DFT results

Formula	Symmetry	Theory	Width of hyperbolic range [eV]	Mean interband ε2 from 800 to 2500 nm
CaAg3Al3	P21/m	r2SCAN meta-GGA	0.00	32
Ca2Pt5Cu2In	P4/mbm	r2SCAN meta-GGA	0.00	42